{"formula": "rutile TiO2", "sg": "P42/mnm", "case": "(100) surface, 11.5 Å film", "lab value": "bulk TiO2 (rutile, P42/mnm): band gap 3.02 eV (indirect)", "xc": "r2SCAN meta-GGA", "computed energy gap [eV]": 2.49}
{"formula": "monoclinic Mn2Mg3O5", "sg": "C2/m", "case": "neutral Mn-on-Mg antisite (Mn_Mg) (site 1 of 2), 30-atom cell, from the pure elements", "xc": "DFT (PBEsol)", "remark": "not the ground state", "formation enthalpy [eV]": 3.32}